{"formula": "pyrochlore gadolinium hafnate", "case": "helium interstitial (He_i)", "xc": "r2SCAN", "binding energy of an extra helium atom to the host lattice [eV]": -1.04, "relaxation volume Ω_rel of an interstitial helium atom [Å³]": 3.2, "total magnetic moment of the cell with one extra He atom relative to the pristine cell [μB]": 0.00}
{"formula": "rhombohedral HfMoC2", "sg": "R3m", "case": "helium interstitial (He_i)", "xc": "r2SCAN", "binding energy of an extra helium atom to the host lattice [eV]": -3.78, "relaxation volume Ω_rel of an interstitial helium atom [Å³]": 3.9, "total magnetic moment of the cell with one extra He atom relative to the pristine cell [μB]": 0.00}
{"formula": "orthorhombic Zr4AlN2", "sg": "Cmcm", "case": "helium interstitial (He_i)", "xc": "r2SCAN", "binding energy of an extra helium atom to the host lattice [eV]": -3.01, "relaxation volume Ω_rel of an interstitial helium atom [Å³]": 5.4, "total magnetic moment of the cell with one extra He atom relative to the pristine cell [μB]": 0.00}
{"formula": "monoclinic Y2Zr2N3", "sg": "C2/m", "case": "helium interstitial (He_i)", "xc": "r2SCAN", "binding energy of an extra helium atom to the host lattice [eV]": -2.07, "relaxation volume Ω_rel of an interstitial helium atom [Å³]": 2.9, "total magnetic moment of the cell with one extra He atom relative to the pristine cell [μB]": 0.00}